Simulation summary

With r2SCAN+U, we obtain for NaVF3 [Pnma] a K0 of 73 GPa.
With r²SCAN, we obtain for LiCa6Ni3O12 [P1, #1] a K0 of 120 GPa.
With r2SCAN+U+rVV10, we obtain for Cu3FeRh4O9 [P-6m2] a K0 of 199 GPa.
With r²SCAN, we obtain for ScCo2Ge [Fm-3m] a K0 of 146 GPa.